{"compound": "Cr₂Cs₃Cl₉", "space_group": "P6₃/mmc, no. 194", "system": "(10-10) face, top layer half a layer of Cs, then Cl, from the bulk band edges", "method": "r2SCAN+U+rVV10", "E_vac − E_CBM [eV]": 3.61}
{"compound": "Sr₂GeSe₂S₂", "space_group": "Ama2, no. 40", "system": "(100) face, top layer half a layer of Sr, then Se, from the bulk band edges", "method": "r2SCAN+rVV10", "E_vac − E_CBM [eV]": 2.44}